First-principles data

We ran r2SCAN+SOC on CaPt2Au4 [I4/mmm] and found that its formation energy is -0.40 eV per atom.
When tetragonal BaGd2PdO5 [P4/mbm] is calculated with PBEsol, the formation energy is -2.75 eV per atom.
When NbWPd2Si2 [P21/m] is calculated with SevenNet-0 (machine-learned potential), the formation energy is -0.53 eV per atom.
When monoclinic Zn2SnSe3S [Cm] is calculated with r2SCAN, the formation energy is -0.66 eV per atom.
When triclinic Ag5In4 [P-1] is calculated with r2SCAN+D3(BJ), the formation energy is -0.01 eV per atom.
We ran LDA on rhombohedral NiAg2Cu5 [R3m] (remark: doubtful: it includes the strain energy of another functional's geometry) and found that its formation energy is 0.14 eV per atom.
We ran HSE06 on orthorhombic Ca8Mg2In [Imm2] (remark: doubtful: it includes the strain energy of another functional's geometry) and found that its formation energy is -0.11 eV per atom.
When LaYAgAl [F-43m] is calculated with r2SCAN, the formation energy is -0.35 eV per atom.
When trigonal Au4Ga3Sn3 [P3m1] is calculated with r2SCAN+SOC, the formation energy is -0.18 eV per atom.
When triclinic Cs2Hg3Sn2S8 [P-1] is calculated with MACE-MPA-0 (machine-learned potential) (remark: doubtful: it relaxed to a cell whose proportions differ from the given one's by over 8%), the formation energy is -0.54 eV per atom.
We ran MACE-MPA-0 (machine-learned potential) on orthorhombic BaLaMg5Si3 [Imm2] and found that its formation energy is -0.31 eV per atom.
When CoNi2Sn4 [C2/m] is calculated with HSE06 (remark: doubtful: it includes the strain energy of another functional's geometry), the formation energy is -0.10 eV per atom.
We ran rVV10 on monoclinic Zr2TaS6 [C2/m] and found that its formation energy is -1.49 eV per atom.
We ran r2SCAN on monoclinic Sc5Ti3As8 [Cm] and found that its formation energy is -1.34 eV per atom.
We ran r2SCAN+rVV10 on tetragonal Y4RuNi3 [P4/mmm] (remark: doubtful: it includes the strain energy of another functional's geometry) and found that its formation energy is -0.35 eV per atom.
We ran HSE06 on tetragonal Sc2IrAl [P4/mmm] (remark: doubtful: it includes the strain energy of another functional's geometry) and found that its formation energy is -0.89 eV per atom.
When orthorhombic ZnSiAs2 [Ama2] is calculated with SevenNet-l3i5 (machine-learned potential), the formation energy is -0.15 eV per atom. In the lab, ZnSiAs2 (I-42d) shows a formation enthalpy of -92.9 kJ/mol.
When Ca3AlO [Pm-3m] is calculated with r2SCAN+rVV10, the formation energy is -1.43 eV per atom.
We ran LDA on hexagonal SnBr2 [P63/m] (remark: doubtful: it includes the strain energy of another functional's geometry) and found that its formation energy is -1.02 eV per atom. When SnBr2 (Pnma) is measured, the formation enthalpy is -260 kJ/mol (298 K).
When tetragonal AuAlTe2 [I-42d] is calculated with N12, the formation energy is -0.19 eV per atom.
When Ga5NP3As [R3m] is calculated with PBEsol, the formation energy is -0.26 eV per atom.
When La2YScO6 [P21/c] is calculated with MACE-MPA-0 (machine-learned potential), the formation energy is -3.65 eV per atom.
We ran LDA on monoclinic SnGeSe2S [P21] (remark: doubtful: it includes the strain energy of another functional's geometry) and found that its formation energy is -0.37 eV per atom.
When rhombohedral Ni2AuSn4 [R-3m] is calculated with BEEF-vdW (remark: doubtful: it includes the strain energy of another functional's geometry), the formation energy is -0.16 eV per atom.